a VTc(100) [Pm3̄m] contact to AgInTe₂(001) [I4̄2d] was studied in r2SCAN+rVV10 with HSE06 band edges (remark: this method failed a lab check: a barrier's change between two metals on one substrate), where its electron barrier height equals 0.41 eV and its hole barrier height equals 0.39 eV.
Nb₃B₄(101) [Immm] on a MgTiO₃(101̄4) [R3̄] substrate was studied in r2SCAN+rVV10, where its closest atomic contact across the interface equals 2.06 Å and its interface dipole (ID) equals 0.24 eV.
ZrIr₃(100) [Pm3̄m] on a Mo₂B(001) [I4/mcm] substrate was studied in r2SCAN+rVV10, where its work of separation equals 6.83 J/m², its closest atomic contact across the interface equals 2.57 Å and its contact potential difference (CPD) equals 0.18 eV.
a CrB₄(100) [Pnnm] contact to NbRuSb(110) [F4̄3m] was studied in r2SCAN+rVV10 with HSE06 band edges (remark: this method failed a lab check: a barrier's change between two metals on one substrate), where its electron barrier height equals 0.29 eV and its hole barrier height equals 0.71 eV.